First-principles data

Q: What does Boltzmann equation in PET-MAD, on a structure that the potential relaxed and DFT didn't give for tetragonal AsLaOZn (P4/nmm) (temperature: 300, grain: 20)?
A: The share of the lattice thermal conductivity that is tunnelling between modes at 300 K by the Boltzmann equation in a learned potential is 2.21 %, the share of the heat-carrying phonons' scattering that is by four-phonon collisions at 300 K by the Boltzmann equation in a learned potential is 6.4 %, the free path beyond which half of the heat is carried at 300 K by the Boltzmann equation in a learned potential is 23.7 nm, the lattice thermal conductivity along a at 300 K by the Boltzmann equation in a learned potential is 7.89 W/(m K), the lattice thermal conductivity along b at 300 K by the Boltzmann equation in a learned potential is 7.89 W/(m K) and the lattice thermal conductivity along c at 300 K by the Boltzmann equation in a learned potential is 2.59 W/(m K).

Q: What does r2SCAN+U give for the (010) facet of monoclinic MgNi2O12W3 (P2/c)?
A: The surface energy is 0.74 J/m².

Task: estimate the r2SCAN result for tetragonal LiRu2Sc3 (P4/mmm).
Answer: shear modulus 36 GPa and Young's modulus 90 GPa

Q: What does r2SCAN+rVV10 give for the (101) facet of orthorhombic SSbSc2 (Pnma)?
A: The surface energy is 1.13 J/m².

Q: What does r2SCAN give for monoclinic C6La2Y (C2/m)?
A: The width of the clear window above the lowest plasmon is 0.12 eV, the width of the hyperbolic range of photon energy is 0.00 eV, the chroma C* is 51, the lightness L* is 88, the redness a* is -4 and the yellowness b* is 51.

Q: What does r2SCAN give for tetragonal CuPt6U (P4/mmm)?
A: The net moment is 0.00 μB per atom.

Task: estimate the r2SCAN+rVV10 result for orthorhombic Ba4KO5 (Immm).
Answer: bulk modulus 63 GPa

Q: What does r2SCAN+rVV10 give for orthorhombic CdPSbSr2 (Cmc21)?
A: The bulk modulus is 43 GPa.

Task: estimate the r2SCAN result for monoclinic As2Ca2Mg2O (C2/m).
Answer: energy of formation -1.59 eV per atom

Q: What does r2SCAN+rVV10 give for monoclinic As2S2Se (P21/c)?
A: The volume is 24.1 Å³ per atom.

Q: What does r2SCAN give for the (31-1) surface of Sr4V4O11 (C2/m)?
A: The surface energy is 1.05 J/m².

Task: estimate the HSE06 result for monoclinic CuPt2Se4 (P2/m) (temperature: 300).
Answer: lattice thermal conductivity in its best direction at 300 K by the Boltzmann equation in HSE06 7.07 W/(m K), mean lattice thermal conductivity with one isotope of each element at 300 K by the Boltzmann equation in HSE06 6.41 W/(m K), share of the heat-carrying phonons' scattering that is by four-phonon collisions at 300 K by the Boltzmann equation in HSE06 8.3 %, free path beyond which half of the heat is carried at 300 K by the Boltzmann equation in HSE06 142.5 nm, lattice thermal conductivity along a at 300 K by the Boltzmann equation in HSE06 6.81 W/(m K) and lattice thermal conductivity along b at 300 K by the Boltzmann equation in HSE06 6.66 W/(m K)

Task: estimate the r2SCAN result for hexagonal CInV2 (P63/mmc).
Answer: net moment 0.00 μB per atom

Task: estimate the HSE06 result for monoclinic Cu2Se3Zr (C2/m).
Answer: energy of formation -0.93 eV per atom

In experiments on Fe2C (phase not stated), the formation enthalpy is 4.93 kcal/mol (298 K).
Q: What does OFR2 give for Fe2C (Pnnm)?
A: The energy of formation is 0.05 eV per atom.

Q: What does HSE06 give for monoclinic Ca2O8Zr3 (C2/m)?
A: The computed least direct gap is 5.57 eV, the computed band gap with spin-orbit coupling is 5.46 eV, the density is 4.31 g/cm³ and the energy above competing phases is 40 meV/atom.

Q: What does r2SCANh give for rhombohedral Ni4O8Sr (R-3m)?
A: The net moment is 0.00 μB per atom.

Q: What does r2SCAN give for the (01-12) facet of rhombohedral Tm2Zn17 (R-3m)?
A: The surface energy is 1.29 J/m².

Task: estimate the r2SCAN0 result for pyrite-type magnesium ditelluride.
Answer: static permittivity 11.3

Q: What does r2SCAN+DMFT at 600 K with U = 6 eV give for La3Mn4Sn4 (Immm) (u: 6.0, double counting: following, bands: r2scan, kelvin: 600)?
A: The resistivity's change with a tenth of the assumed scattering rate is 17 %, the paramagnet's power factor at 600 K by DMFT is 0.1 μW/(cm K²) and the paramagnet's electronic thermal conductivity at 600 K by DMFT is 6.4 W/(m K).

Task: estimate the HSE06 result for orthorhombic AsInSe (Pbam).
Answer: computed least direct gap 1.39 eV and computed band gap with spin-orbit coupling 1.23 eV

Task: estimate the AMSET without the carriers' screening of phonons (r2SCAN's bands fitted to HSE06's, with spin-orbit coupling) result for trigonal ordered Mg0.5Cd0.5Te0.5S0.5 (P3m1).
Answer: share of polar phonons in the pure crystal's scattering of holes at 900 K 91 %, ratio of the best axis's peak power factor with holes at 900 K by AMSET to the worst axis's at that doping 74.6, peak power factor with holes at 900 K by AMSET along the best axis 8.3 μW/(cm K²), conductivity with 10¹⁹ holes per cm³ at 900 K by AMSET 17 S/cm and mobility with 10¹⁹ holes per cm³ at 900 K by AMSET 11 cm²/(V s)

Task: estimate the vdW-DF3-opt2 result for monoclinic BiInS4 (P2/m).
Answer: volume 24.6 Å³ per atom

Task: estimate the G₀W₀@r2SCAN, with spin-orbit coupling where it matters, at 300 K result for titanite-type AlCaO5Ta.
Answer: density-of-states mass of the holes by G0W0 5.70 mₑ